First-principles data

At the transition-state theory on optB88-vdW//r2SCAN+rVV10 level, the reaction C3H9OSi* + H* → C3H10OSi at a full inhibitor layer of (dimethylamino)trimethylsilane (bound by SiMe3(NMe2) + H* → SiC3H9* + C2H7N; 2.7 per nm²) on a-Al2O3 (7.2 OH/nm²) (1.11 nm² cell) (remark: r2SCAN+rVV10 missed its lab check on layers' densities and losses; one patch of a glass that a learned potential made; the slab has a lower form) shows a log10(r_net / s⁻¹) per site at 150 °C, competing reactions neglected of -1.7, a log10(r_net / s⁻¹) per site at 250 °C, competing reactions neglected of 2.3, a log10(r_net / s⁻¹) per site at 350 °C, competing reactions neglected of 5.0 and a log10(r_net / s⁻¹) per site at 450 °C, competing reactions neglected of 6.9. At the transition-state theory on rev-vdW-DF2//r2SCAN+rVV10 level, the reaction O-H* + HfCp(OMe)3 → O-Hf(OMe)3* + CpH (HfCp(OMe)3 = (cyclopentadienyl)trimethoxohafnium) on a-HfO2 (6.7 OH/nm²) (1.19 nm² cell, gas at 10 Pa) (remark: this method missed its lab check on sticking probabilities; one patch of a glass that a learned potential made; with estimated vibrations) shows a log10(r_net / s⁻¹) per site at 150 °C, competing reactions neglected of 2.8, a log10(r_net / s⁻¹) per site at 250 °C, competing reactions neglected of 4.0, a log10(r_net / s⁻¹) per site at 350 °C, competing reactions neglected of 3.0 and a log10(r_net / s⁻¹) per site at 450 °C, competing reactions neglected of 1.6. At the transition-state theory on optB88-vdW//r2SCAN+rVV10 level, the reaction C5H14NSi* + NH3 → SiMe3(NMe2) + NH2* at a full inhibitor layer of (dimethylamino)trimethylsilane (bound by SiMe3(NMe2) → SiC5H14N* + ½ H2; 1.9 per nm²) on bare Ru(0001) (1.57 nm² cell, gas at 10 Pa) (remark: r2SCAN+rVV10 missed its lab check on layers' densities and losses; the loss may only thin the layer) shows a log10(r_net / s⁻¹) per site at 150 °C, competing reactions neglected of -6.7, a log10(r_net / s⁻¹) per site at 250 °C, competing reactions neglected of -5.1, a log10(r_net / s⁻¹) per site at 350 °C, competing reactions neglected of -4.0 and a log10(r_net / s⁻¹) per site at 450 °C, competing reactions neglected of -3.2. At the transition-state theory on optB88-vdW//r2SCAN+rVV10 level, the reaction O-H* + Ir(acac)3 → O-Ir(acac)2* + Hacac (Ir(acac)3 = tris(acetylacetonato)iridium) at a full inhibitor layer of (dimethylamino)trimethylsilane (bound by SiMe3(NMe2) + H* → SiC3H9* + C2H7N; 0.7 per nm²) on methylated amorphous SiO2 with 2.8 Si-CH3/nm² and 1.4 OH/nm² (model of SiOCH) (1.45 nm² cell, gas at 10 Pa) (remark: not checked against measurements; crowded by its periodic images; one patch of a glass that a learned potential made; the product can fall back, so it assumes a further step that takes 1 s; the slab may have a lower form; with estimated vibrations) shows a log10(r_net / s⁻¹) per site at 150 °C, competing reactions neglected of -22.2, a log10(r_net / s⁻¹) per site at 250 °C, competing reactions neglected of -19.8 and a log10(r_net / s⁻¹) per site at 350 °C, competing reactions neglected of -16.6. At the transition-state theory on optB88-vdW//r2SCAN+rVV10 level, the reaction [C4H9S]* + MoCl5 → Cl* + [C4H9S]MoCl4 at a full inhibitor layer of butanethiol (bound by BuSH + OH* → C4H9S* + H2O; 3.1 per nm²), less one molecule per cell, on a-Ta2O5 (4.7 OH/nm²) (1.27 nm² cell, gas at 10 Pa) (remark: not checked against measurements; one patch of a glass that a learned potential made; the slab has a lower form; with estimated vibrations) shows a log10(r_net / s⁻¹) per site at 250 °C, competing reactions neglected of 4.1, a log10(r_net / s⁻¹) per site at 400 °C, competing reactions neglected of 4.1 and a log10(r_net / s⁻¹) per site at 550 °C, competing reactions neglected of 4.0. According to transition-state theory on optB88-vdW//r2SCAN+rVV10, the reaction Mo(NtBu)2(NMe2)2 → Mo(NtBu)2(NMe2)* + NMe2* (Mo(NtBu)2(NMe2)2 = bis(tert-butylimido)bis(dimethylamido)molybdenum) at a full inhibitor layer of (dimethylamino)trimethylsilane (bound by SiMe3(NMe2) → SiC5H14N* + ½ H2; 2.0 per nm²), less one molecule per cell, on W (110), bare (1.48 nm² cell, gas at 10 Pa) (remark: not checked against measurements; an unconfirmed saddle; the inhibitors move aside, over an unknown barrier; the product can fall back, so it assumes a further step that takes 1 s; with estimated vibrations) has a log10(r_net / s⁻¹) per site at 150 °C, competing reactions neglected of 0.5, a log10(r_net / s⁻¹) per site at 250 °C, competing reactions neglected of 0.4 and a log10(r_net / s⁻¹) per site at 350 °C, competing reactions neglected of 0.4. According to transition-state theory on r2SCAN+rVV10, the reaction N-H* + Hf(NMe2)4 → N-Hf(NMe2)3* + HNMe2 (Hf(NMe2)4 = tetrakis(dimethylamido)hafnium) at a full inhibitor layer of butylamine (bound by BuNH2 → C4H11N*; 1.7 per nm²), less one molecule per cell, on NH2/NH-terminated amorphous Si3N4 (4.3 NH2/nm², 4.3 NH/nm²) (1.16 nm² cell, gas at 10 Pa) (remark: not checked against measurements; its edge-sharing tetrahedra may be unusually reactive; one patch of a glass that a learned potential made; the slab has a lower form; with estimated vibrations) has a log10(r_net / s⁻¹) per site at 150 °C, competing reactions neglected of 4.1, a log10(r_net / s⁻¹) per site at 250 °C, competing reactions neglected of 3.5 and a log10(r_net / s⁻¹) per site at 350 °C, competing reactions neglected of 2.1. At the transition-state theory on rev-vdW-DF2//r2SCAN+rVV10 level, the reaction Ru(tmm)(CO)3 → Ru(tmm)(CO)2* + CO* (Ru(tmm)(CO)3 = tricarbonyl(trimethylenemethane)ruthenium) at a full inhibitor layer of aniline (bound by aniline → aniline*; 1.8 per nm²) on Pt (111), bare (1.67 nm² cell, gas at 10 Pa) (remark: not checked against measurements; from a constrained structure, not a true saddle; the inhibitors move aside, over an unknown barrier; the top may be a constrained point on the way into the layer; with estimated vibrations) shows a log10(r_net / s⁻¹) per site at 150 °C, competing reactions neglected of -3.4, a log10(r_net / s⁻¹) per site at 250 °C, competing reactions neglected of -3.1 and a log10(r_net / s⁻¹) per site at 350 °C, competing reactions neglected of -2.8. At the transition-state theory on optB88-vdW//r2SCAN+rVV10 level, the reaction C4H12NOSi* + H* → C4H13NOSi at a full inhibitor layer of bis(dimethylamino)dimethylsilane (bound by SiMe2(NMe2)2 + H* → SiC4H12N* + C2H7N; 1.4 per nm²) on Cu2O(100) with bridging OH at an areal density of 5.6/nm², standing in for copper's native oxide (1.43 nm² cell) (remark: r2SCAN+rVV10 missed its lab check on layers' densities and losses; a higher saddle may lie on the way; its electronic state is in doubt; the saddle may be that of another motion) shows a log10(r_net / s⁻¹) per site at 150 °C, competing reactions neglected of -21.5, a log10(r_net / s⁻¹) per site at 250 °C, competing reactions neglected of -13.7, a log10(r_net / s⁻¹) per site at 350 °C, competing reactions neglected of -8.4 and a log10(r_net / s⁻¹) per site at 450 °C, competing reactions neglected of -4.6. According to transition-state theory on r2SCAN+rVV10, the reaction O-[C6H11]* + MoCl5 → O-MoCl4* + [C6H11]Cl at a full inhibitor layer of 3-hexyne (bound by hexyne + H* → C6H11*; 2.7 per nm²) on amorphous MoO3, OH coverage 4.1 nm⁻² (native MoOx model) (1.46 nm² cell, gas at 10 Pa) (remark: not checked against measurements; a structure isn't fully relaxed; from a constrained structure, not a true saddle; one patch of a glass that a learned potential made; with estimated vibrations) has a log10(r_net / s⁻¹) per site at 250 °C, competing reactions neglected of -20.0, a log10(r_net / s⁻¹) per site at 400 °C, competing reactions neglected of -15.8 and a log10(r_net / s⁻¹) per site at 550 °C, competing reactions neglected of -13.2. At the transition-state theory on r2SCAN+rVV10 level, the reaction Mo(MeCp)(CO)2(NO) → MoC8H7NO3* (in which the surface's Si-Si bond parts; Mo(MeCp)(CO)2(NO) = dicarbonyl(methylcyclopentadienyl)(nitrosyl)molybdenum) on H/Si(100)-(2×1) at one H per dimer atom (1.18 nm² cell, gas at 10 Pa) (remark: this method missed its lab check on sticking probabilities; a higher saddle may lie on the way; other bonds change too; with estimated vibrations) shows a log10(r_net / s⁻¹) per site at 150 °C, competing reactions neglected of -25.2, a log10(r_net / s⁻¹) per site at 250 °C, competing reactions neglected of -20.6, a log10(r_net / s⁻¹) per site at 350 °C, competing reactions neglected of -17.5 and a log10(r_net / s⁻¹) per site at 450 °C, competing reactions neglected of -15.2. According to transition-state theory on HSE06-D3(BJ)//r2SCAN+rVV10, the reaction O-H* + HfI4 → O-HfI3* + HI on amorphous TiO2 with 4.1 OH per nm² (1.46 nm² cell, gas at 10 Pa) (remark: r2SCAN+rVV10 missed its lab check on sticking probabilities; one patch of a glass that a learned potential made) has a log10(r_net / s⁻¹) per site at 150 °C, competing reactions neglected of 3.9, a log10(r_net / s⁻¹) per site at 250 °C, competing reactions neglected of 3.9, a log10(r_net / s⁻¹) per site at 350 °C, competing reactions neglected of 3.9 and a log10(r_net / s⁻¹) per site at 450 °C, competing reactions neglected of 3.9. According to transition-state theory on HSE06-D3(BJ)//r2SCAN+rVV10, the reaction O-H* + Ru(EtCp)2 → O-Ru(EtCp)* + EtCpH (Ru(EtCp)2 = bis(ethylcyclopentadienyl)ruthenium) at a full inhibitor layer of trimethoxy(propyl)silane (bound by Si(nPr)(OMe)3 + H* → SiC5H13O2* + CH4O; 2.3 per nm²), less one molecule per cell, on hydroxylated m-ZrO2(-111) with 4.5 × 10¹⁴ bridging OH/cm² (1.33 nm² cell, gas at 10 Pa) (remark: not checked against measurements; with estimated vibrations) has a log10(r_net / s⁻¹) per site at 150 °C, competing reactions neglected of -23.9, a log10(r_net / s⁻¹) per site at 250 °C, competing reactions neglected of -18.9 and a log10(r_net / s⁻¹) per site at 350 °C, competing reactions neglected of -16.1. At the transition-state theory on rev-vdW-DF2//r2SCAN+rVV10 level, the reaction Mo(CO)6 → Mo(CO)6* (between the inhibitors) at a full inhibitor layer of (dimethylamino)trimethylsilane (bound by SiMe3(NMe2) → SiC5H14N* + ½ H2; 2.0 per nm²) on Mo (110), bare (1.54 nm² cell, gas at 10 Pa) (remark: not checked against measurements; from a constrained structure, not a true saddle; its electronic state is in doubt; other bonds change too; the inhibitors move aside, over an unknown barrier; the top may be a constrained point on the way into the layer; with estimated vibrations) shows a log10(r_net / s⁻¹) per site at 150 °C, competing reactions neglected of -8.5, a log10(r_net / s⁻¹) per site at 250 °C, competing reactions neglected of -7.3 and a log10(r_net / s⁻¹) per site at 350 °C, competing reactions neglected of -6.3. At the transition-state theory on optB88-vdW//r2SCAN+rVV10 level, the reaction Ru(EtCp)(NC4H4) → C11H12NRu* + H* (by C-H scission; Ru(EtCp)(NC4H4) = (ethylcyclopentadienyl)(pyrrolyl)ruthenium) on Cu (111), bare (0.88 nm² cell, gas at 10 Pa) (remark: r2SCAN+rVV10 missed its lab check on sticking probabilities; a lower, reacted state exists; assumes that the H is carried off; crowded by its periodic images; with estimated vibrations) shows a log10(r_net / s⁻¹) per site at 150 °C, competing reactions neglected of -6.9, a log10(r_net / s⁻¹) per site at 250 °C, competing reactions neglected of -3.5, a log10(r_net / s⁻¹) per site at 350 °C, competing reactions neglected of -2.9 and a log10(r_net / s⁻¹) per site at 450 °C, competing reactions neglected of -2.5. At the transition-state theory on optB88-vdW//r2SCAN+rVV10 level, the reaction Hf(NMe2)4 → C8H23HfN4* + H* (by C-H scission; Hf(NMe2)4 = tetrakis(dimethylamido)hafnium) at a full inhibitor layer of aniline (bound by aniline + OH* → C6H6N* + H2O; 3.8 per nm²), less one molecule per cell, on disordered RuO2 layer on Ru(0001), with 3.8 OH per nm² (a model of ruthenium's native oxide) (1.57 nm² cell, gas at 10 Pa) (remark: not checked against measurements; its electronic state is in doubt; one patch of a glass that a learned potential made; the product can fall back, so it assumes a further step that takes 1 s; with estimated vibrations) shows a log10(r_net / s⁻¹) per site at 150 °C, competing reactions neglected of -1.0, a log10(r_net / s⁻¹) per site at 250 °C, competing reactions neglected of -4.2 and a log10(r_net / s⁻¹) per site at 350 °C, competing reactions neglected of -6.5. According to transition-state theory on rev-vdW-DF2//r2SCAN+rVV10, the reaction iPrOH → C3H7O* + H* (by C-H scission, with the H going to the surface's N; iPrOH = isopropanol) on bare (100) face of TiN (1.16 nm² cell, gas at 10 Pa) (remark: this method missed its lab check on sticking probabilities; its electronic state is in doubt; the product can fall back, so it assumes a further step that takes 1 s; with estimated vibrations) has a log10(r_net / s⁻¹) per site at 150 °C, competing reactions neglected of -16.7, a log10(r_net / s⁻¹) per site at 250 °C, competing reactions neglected of -15.9, a log10(r_net / s⁻¹) per site at 350 °C, competing reactions neglected of -15.4 and a log10(r_net / s⁻¹) per site at 450 °C, competing reactions neglected of -15.0. According to transition-state theory on optB88-vdW//r2SCAN+rVV10, the reaction Ru(EtCp)2 → Ru(EtCp)* + EtCp* (Ru(EtCp)2 = bis(ethylcyclopentadienyl)ruthenium) at a full inhibitor layer of butanethiol (bound by BuSH → C4H9S* + ½ H2; 6.1 per nm²) on Co (0001), bare (1.47 nm² cell, gas at 10 Pa) (remark: not checked against measurements; a surface atom is drawn up, over an unknown barrier; from a constrained structure, not a true saddle; the final products' energy is unknown; the top may be a constrained point on the way into the layer; with estimated vibrations) has a log10(r_net / s⁻¹) per site at 150 °C, competing reactions neglected of -48.4, a log10(r_net / s⁻¹) per site at 250 °C, competing reactions neglected of -39.4 and a log10(r_net / s⁻¹) per site at 350 °C, competing reactions neglected of -33.2.